DFT results

At the PBEsol level, trigonal MgRbSbCl6 (space group P312) shows a bulk modulus of 16 GPa. According to MACE-MPA-0 (machine-learned potential), MoTa2W3 (space group P2/m) has a bulk modulus of 315 GPa. According to PBEsol, monoclinic Y4AsP2Se (space group P2/m) has a bulk modulus of 89 GPa. At the MACE-MPA-0 (machine-learned potential) level, hexagonal ZnTa4C2P (space group P-6m2) shows a bulk modulus of 227 GPa.